Simulation summary

[PBEsol Born charges] dimerized Si(100)-(2×1) slab with one Si–NH₂ and one Si–H bond per dimer (all Si–NH₂ on the same side of the row), cell's unreacted Si-H bonds (1, held in place) around the step N-H* + HfCl4 → N-HfCl3* + HCl, slab model with a cell area of 1.2 nm² (remark: not checked against measurements; rough, from few k-points): total IR intensity of their stretching modes before the reaction step (electric field normal to the surface) = 16 km/mol
[PBEsol Born charges] amorphous SiO₂ with 4.1 OH/nm², cell's unreacted O-H bonds (3, held in place) around the step O-H* + O-SiH3* → (O)2SiH2* + H2 (earlier: SiH3(NiPr2) binds at O-H and loses NiPr2 as HNiPr2), slab model with a cell area of 1.5 nm² (remark: not checked against measurements; one small patch, and a learned potential made the glass; the product may have lower forms; rough, from few k-points): total IR intensity of their stretching modes after the reaction step (electric field normal to the surface) = 50 km/mol
[PBEsol Born charges] Ge(100)-(2×1) with the dangling bond of each dimer atom saturated by H, cell's unreacted Ge-H bonds (5, held in place) around the step Ge-H* + MoO2Cl2 → Ge-MoO2Cl* + HCl, slab model with a cell area of 1.3 nm² (remark: not checked against measurements; rough, from few k-points): total IR intensity of their stretching modes before the reaction step (electric field normal to the surface) = 127 km/mol
[PBEsol Born charges] diamond(111) with one C–H bond at each surface C atom, cell's unreacted C-H bonds (15, held in place) around the step C-H* + HfCl4 → C-HfCl3* + HCl, slab model with a cell area of 0.9 nm² (remark: not checked against measurements; the product may have lower forms; rough, from few k-points): total IR intensity of their stretching modes after the reaction step (electric field normal to the surface) = 116 km/mol
[PBEsol Born charges] H-passivated Si₀.₅Ge₀.₅(100)-2×1 surface with one H atom per dimer atom, cell's unreacted Ge-H bonds (4, held in place) around the step Si-H* + SiMe3(NMe2) → Si-SiMe3* + HNMe2, slab model with a cell area of 1.2 nm² (remark: not checked against measurements; one random arrangement of the alloy; the product may have lower forms; rough, from few k-points): total IR intensity of their stretching modes after the reaction step (electric field normal to the surface) = 82 km/mol
[PBEsol Born charges] β-phase Si₃N₄ (0001) surface with areal densities of 6.0 NH₂/nm² and 6.0 NH/nm², cell's unreacted N-H bonds (18, held in place) around the step N-H* + Hf(OMe)4 → N-Hf(OMe)3* + MeOH, slab model with a cell area of 1.5 nm² (remark: not checked against measurements; rough, from few k-points): total IR intensity of their stretching modes before the reaction step (electric field normal to the surface) = 180 km/mol
[PBEsol Born charges] (0001)-oriented α-Al₂O₃ with a hydroxylated surface (15.3 bridging OH sites/nm²), cell's unreacted O-H bonds (17, held in place) around the step O-H* + SiCl4 → O-SiCl3* + HCl, slab model with a cell area of 1.4 nm² (remark: not checked against measurements; rough, from few k-points): total IR intensity of their stretching modes before the reaction step (electric field normal to the surface) = 97 km/mol
[PBEsol Born charges] AlN(10-10), with one NH2 on each top Al and one H on each top N, cell's unreacted N-H bonds (11, held in place) around the step N-H* + Hf(NEtMe)4 → N-Hf(NEtMe)3* + HNEtMe, 0.9 nm² cell (remark: not checked against measurements; the product may have lower forms; rough, from few k-points): total IR intensity of their stretching modes after the reaction step (electric field normal to the surface) = 115 km/mol